Within LDA, monoclinic Fe2SrBa3O6 (C2) is found to have a density of states N(E) averaged over approximately EF ± 0.4 eV of 0.479 states/eV per atom, a degree of spin polarisation around EF of -79.87 % and a maximum local spin moment of 2.812 Bohr magnetons. tetragonal Al2CoFe (P4/mmm) (P4/mmm site ordering, fraction of unlike pairs = 33%) was studied in LDA, where its density of states N(E) averaged over approximately EF ± 0.4 eV equals 0.782 states/eV per atom, its degree of spin polarisation around EF equals -30.15 %, its maximum local spin moment equals 0.487 Bohr magnetons, its magnetocrystalline anisotropy per atom (positive favours an easy axis over an easy plane) equals 0.010 meV/atom, its volumetric magnetocrystalline anisotropy Kmc (positive for easy axis, negative for easy plane) equals 0.148 MJ/m³ and its orbital moment of the most magnetic element equals 0.026 Bohr magnetons.